First-principles data

* Gd3O24Y13 [P1]: r2SCAN meta-GGA (remark: the magnetic order is undecided) net spin moment 0.2 Bohr magnetons per atom
* AgGaSTe [Cc]: r2SCAN meta-GGA net spin moment 0.0 Bohr magnetons per atom
* Be2HgTe4Zn [Pc]: r2SCAN+rVV10 net spin moment 0.0 Bohr magnetons per atom
* Al8Sb6SiTe [F-43m]: r2SCAN meta-GGA net spin moment 0.0 Bohr magnetons per atom
* MnIn2O4 [Fd-3m]: r2SCAN meta-GGA net spin moment 0.0 Bohr magnetons per atom
* C2N7Na5 [I4/mmm]: r2SCAN meta-GGA net spin moment 0.0 Bohr magnetons per atom
* Ge2Te2Y5 [Cmce]: r2SCAN+rVV10 (remark: the magnetic order is undecided) net spin moment 0.1 Bohr magnetons per atom
* AuCs3Si4 [Pmmn]: r2SCAN meta-GGA net spin moment 0.0 Bohr magnetons per atom
* BaP2Zn2 [I4/mmm]: HSE06 hybrid DFT net spin moment 0.0 Bohr magnetons per atom
* Cs28HgP14Zn7 [R-3]: HSE06 hybrid DFT net spin moment 0.0 Bohr magnetons per atom
* MgO2Pt [C2/m]: HSE06 hybrid DFT net spin moment 0.0 Bohr magnetons per atom
* Cu2O [Cmce]: r2SCAN+U net spin moment 0.0 Bohr magnetons per atom
* Co2Pt [Cmcm]: r2SCAN meta-GGA net spin moment 1.4 Bohr magnetons per atom
* LaAgOTe [P4/mmm]: r2SCAN meta-GGA net spin moment 0.0 Bohr magnetons per atom
* Na2PbNiO4 [C2/m]: r2SCAN+U net spin moment 0.1 Bohr magnetons per atom
* LaO6Y3 [Ia-3]: r2SCAN meta-GGA net spin moment 0.0 Bohr magnetons per atom